Simulation summary

Formula	Space group	Method	E_form [eV/atom]
C16H13N3O3	R3	r²SCAN+rVV10	-0.15
Rb2K2CdAs2	R-3m	r²SCAN+rVV10	-0.52
ThScCBi	P4/nmm	r2SCAN	-0.68
C17H14O3	P-1	r²SCAN+rVV10	-0.13